NbMgCa<sub>4</sub>O<sub>6</sub> (C2/m) by OFR2 (remark: doubtful: it includes the strain energy of another functional's geometry) -> energy of mixing from Mg5NbO6 and Ca5NbO6 in the C2/m structure 20.08 meV/atom